Computed values

We ran r²SCAN on alpha-Sr₃P₂O₈ (+2% uniaxial strain along [11-20], other dimensions held) and found that its CBM effective mass is 0.45 m_e.
When hexagonal Y₂O₂S (+2% biaxial strain in the (11-20) plane) is calculated with GGA-PBEsol, the CBM effective mass is 0.65 m_e.
We ran PBEsol+D3 on AlBN₂ (P3̄m1) (at 3 GPa) and found that its CBM effective mass is 0.62 m_e.
When ordered Zr₀.₅Ti₂.₅N₂O₃ (Cm) is calculated with PBEsol+U, the CBM effective mass is 1.61 m_e.
We ran rSCAN on CaCdHg6S8 (P-42m) and found that its CBM effective mass is 0.08 m_e.
We ran r2SCAN+rVV10 on ordered In₀.₈Al₀.₂P (R3m) (+2% uniaxial strain along [0001]) and found that its CBM effective mass is 0.10 m_e.
When Ga₂CS (R3m) is calculated with r2SCAN+rVV10, the CBM effective mass is 0.33 m_e.
We ran GGA-PBEsol on ordered PbZr₀.₅Ti₀.₅O₃ (R3m) and found that its CBM effective mass is 1.19 m_e.
When ordered Sc₀.₅Al₀.₅N (P4/mmm) (+3% biaxial strain in the (100) plane) is calculated with r²SCAN, the CBM effective mass is 0.29 m_e.
When Tl₂CdSnTe₄ (I4̄2m) is calculated with LDA, the CBM effective mass is 0.17 m_e.
We ran GGA-PBEsol on HfZr2O6 (Immm) (at 4 GPa) and found that its CBM effective mass is 0.78 m_e.
We ran GGA-PBE on ordered Ge₀.₂₅Si₀.₇₅O₂ (C2) (-1% biaxial strain in the (001) plane) and found that its CBM effective mass is 0.61 m_e.
When PbZrO₃ (P4mm) is calculated with GLLB-SC, the CBM effective mass is 0.38 m_e.
When ordered Ba₀.₅Sr₀.₅TiO₃ (P4mm) (-1.5% biaxial strain in the (001) plane) is calculated with GGA-PBEsol (remark: doubtful), the CBM effective mass is 0.56 m_e.
We ran GGA-PBEsol on ScInGa2O6 (R3) (-1.5% biaxial strain in the (0001) plane) and found that its CBM effective mass is 0.30 m_e.
We ran WC on Cu3TeS3Cl (R3m) and found that its CBM effective mass is 0.58 m_e.
When a 2D slab of ordered Sb₂S₁.₅Te₁.₅ (+2% biaxial strain in its plane) is calculated with PBE+D3(BJ), the CBM effective mass is 0.15 m_e.
We ran GGA-PBE on Cd₆Te₅Se (P31m) (+0.8% biaxial strain in the (0001) plane) and found that its CBM effective mass is 0.05 m_e.
When ordered W₀.₇₅Mo₀.₂₅O₃ (P4mm) (at 16 GPa) is calculated with GGA-PBE (remark: doubtful), the CBM effective mass is 0.22 m_e.
When GdFeO3-type BaZrS₃ (-1.5% biaxial strain in the (010) plane) is calculated with GGA-PBEsol, the CBM effective mass is 0.25 m_e.
We ran GGA-PBEsol on cubic LaAlO₃ (Pm3̄m) (+4.5% biaxial strain in the (111) plane) and found that its CBM effective mass is 0.61 m_e.
When In₂Te₅ (I4/m) is calculated with GGA-PBE (remark: doubtful), the CBM effective mass is 0.32 m_e.
We ran GGA-PBE on Cd4HgTe5 (P3m1) and found that its CBM effective mass is 0.05 m_e.
We ran LDA on Cd₃S₂Se (P31m) and found that its CBM effective mass is 0.08 m_e.